Computed values

formula; space group; system; functional; work function φ [eV]
B2 ScZn; Pm-3m; (110) surface, 7.0 Å film; DFT-LDA; 4.12
Ba2ZnSn; P2_1/m, no. 11; (010) face, 9.6 Å thick film; DFT (PBEsol); 2.58